{"formula": "Bi3SbS2Te4(010) slab", "sg": "Cm", "case": "6.3-Å-thick slab", "xc": "BLYP", "remark": "doubtful: it includes the strain energy of another functional's geometry", "surface energy σ [J m-2]": 0.2}